DFT results

With PET-OMat-S (machine-learned potential), we obtain for Hg₅S₂Se₂Te in #44 (remark: without LO-TO splitting) a highest Γ-point phonon frequency of 225 1/cm.